## CrTaN₂ in P4/mmm
DFT-PBEsol results
DOS within ~0.2 eV of EF: 0.437 states/eV per atom
spin polarisation in the vicinity of the Fermi level: 6.95 %
maximum local spin moment: 2.127 Bohr magnetons